Calculated properties

We ran PET-OMAD-S (machine-learned potential) on Zr3Co [Cmcm] (+2.25% shear strain between [010] and [001]) and found that its E_strained − E_unstrained is 0.963 meV/atom and its τ is 0.728 GPa.
When cubic NbTlBa₂O₆ [Fm3̄m] is calculated with SevenNet-l3i5 (machine-learned potential) (remark: without LO-TO splitting), the highest-frequency Γ mode without LO–TO splitting is 740 cm^-1.